Task: estimate the r²SCAN result for BaAgPSe$_{4}$ in No. 82 (in the BaAgPS$_{4}$ lattice) (remark: doubtful: it relaxed to a cell whose proportions differ from the given one's by over 8%).
Answer: mean electron effective mass 1.76 electron masses

Task: estimate the MACE-MPA-0 (machine-learned potential) result for Fe$_{2}$Co$_{2}$Ni$_{5}$ in No. 12.
Answer: formation energy -0.03 eV per atom

Q: What does rVV10 give for rhombohedral ordered ReS₀.₅Se₀.₅Te in No. 160?
A: The elastic constant C44 is 15.87 GPa and the largest spin moment on one atom is 0.601 μB.

Task: estimate the GGA-PBEsol result for BeMg$_{2}$SSe$_{2}$ in No. 44.
Answer: lowest optical phonon at the zone centre (negative if imaginary) 59.98 cm⁻¹, mean electronic relative permittivity 5.034 and long-wavelength refractive index (mean over directions) 2.244

Task: estimate the MS2 result for Sr2Sc2O5 in P4/mmm (on the lattice of Sr2Lu2O5) (remark: doubtful).
Answer: hole mass (harmonic mean over directions) 1.247 m_e

Q: What does GGA-PBEsol give for Ga$_{2}$AlN$_{2}$P in No. 44?
A: The volume is 13.7 Å³ per atom.

Task: estimate the r²SCAN result for TaCr$_{5}$ in No. 65 (remark: doubtful: it includes the strain energy of another functional's geometry).
Answer: formation energy 0.29 eV per atom

Q: What does SOGGA11 give for Fe$_{4}$Ir$_{3}$Ni in No. 139 (remark: not the ground state)?
A: The density of states within about 0.2 eV of the Fermi level is 1.320 states/eV per atom, the spin polarisation near the Fermi level is 16.69 % and the largest spin moment on one atom is 1.972 μB.

Task: estimate the HSE06+BSE result for CsNaPo in No. 129.
Answer: median energy of the optical transitions 3.782 eV

Task: estimate the GGA-PBEsol result for Cu2GeS3 in Imm2.
Answer: density of states within about 0.2 eV of the Fermi level 0.101 states/eV per atom

Q: What does r²SCAN give for Cd2GeSiP4 in I-4?
A: The volume is 21.8 Å³ per atom.

Q: What does GGA-PBEsol give for RbLuTe$_{2}$ in No. 194?
A: The elastic constant C13 is 18.67 GPa, the elastic constant C33 is 54.91 GPa, the elastic constant C44 is 20.02 GPa, the Poisson's ratio (Hill average) is 0.249, the longitudinal speed of sound in a polycrystal is 3.002 km/s and the transverse speed of sound in a polycrystal is 1.736 km/s.

Task: estimate the PBEsol+DMFT result for VSn3S7Se in P3m1.
Answer: largest lasting moment of a d shell in the paramagnet 1.543 μB, largest instantaneous moment of a d shell 2.211 μB and mass enhancement of the quasiparticles 2.509

Task: estimate the HSE06+BSE result for NaAg2AlCl6 in Fm-3m.
Answer: binding energy of the lowest direct exciton 0.821 eV

Task: estimate the r²SCAN result for Hf$_{2}$VSi$_{2}$Ge in No. 65.
Answer: lattice constant a 3.752 Å, lattice constant b 4.641 Å, lattice constant c 11.18 Å, density 9.159 g/cm³ and mean distance to the nearest neighbour 2.598 Å

Task: estimate the GGA-PBEsol result for HgMgS2 in R3m.
Answer: lowest optical phonon at the zone centre (negative if imaginary) 43.13 cm⁻¹